rhombohedral Li6UO6 [R-3m, #166], +1% isotropic strain within the (0001) plane by DFT-PBEsol (remark: without LO-TO splitting) -> highest phonon wavenumber at q = 0 (without LO–TO splitting) 701 1/cm
B4NP2As [Pmm2] by rev-vdW-DF2 (remark: without LO-TO splitting) -> highest phonon wavenumber at q = 0 (without LO–TO splitting) 1143 1/cm
monoclinic Zr3PdSi3 [C2/m, #12] by PET-OMat-S (machine-learned potential) (remark: without LO-TO splitting) -> highest phonon wavenumber at q = 0 (without LO–TO splitting) 429 1/cm
monoclinic MgHg2Te3 [Cc, #9] by DFT-PBEsol (remark: without LO-TO splitting) -> highest phonon wavenumber at q = 0 (without LO–TO splitting) 251 1/cm